Simulation summary

When the V$_{C}$–Al$_{Si}$ center in 4H-SiC (4H polytype, charge -2, spin 1/2, on the hexagonal site of Si and the quasi-cubic site of C, about Cs symmetry, nucleus: C with 4 Si at 1.87 to 1.94 Å, 1.94 Å from the atom with the most spin, mean of 2 alike) is calculated with PBEsol on HSE06 geometries, the A$_{iso}$(¹³C) is 27.2 MHz, the dipolar ¹³C hyperfine coupling constant T (A∥ = a$_{iso}$ + 2T) is 7.34 MHz and the atomic spin population (Voronoi partitioning) is 0.073 electrons. When N$_{C}$ in cubic diamond (C) (charge 0, spin 1/2, about C3v symmetry, nucleus: C with 4 C at 1.53 to 1.55 Å, 2.35 Å from the atom with the most spin, mean of 3 alike) is calculated with r2SCAN on HSE06 geometries (remark: in a test radical the isotropic part was over 25% off the all-electron value), the A$_{iso}$(¹³C) is 38.5 MHz and the dipolar ¹³C hyperfine coupling constant T (A∥ = a$_{iso}$ + 2T) is 3.09 MHz. When the Cr$_{i}$–C$_{Si}$ center in Si-I (charge 0, spin 2, about Cs symmetry, nucleus: C with 3 Si at 1.91 to 1.94 Å and 1 Cr at 2.08 Å, part of the defect, 2.08 Å from the atom with the most spin) is calculated with r2SCAN on HSE06 geometries (remark: rough, as it's sensitive to the k-mesh; in a test radical the isotropic part was over 25% off the all-electron value), the A$_{iso}$(¹³C) is -9.29 MHz and the dipolar ¹³C hyperfine coupling constant T (A∥ = a$_{iso}$ + 2T) is -2.08 MHz. When C$_{O}$ in alpha-quartz SiO$_{2}$ (P3$_{2}$21, No. 154) (charge -1, spin 1/2, about C1 symmetry, nucleus: C with 2 Si at 1.74 Å, part of the defect and with the most spin) is calculated with PBEsol on HSE06 geometries, the A$_{iso}$(¹³C) is 44.0 MHz, the dipolar ¹³C hyperfine coupling constant T (A∥ = a$_{iso}$ + 2T) is 61.4 MHz and the atomic spin population (Voronoi partitioning) is 0.774 electrons.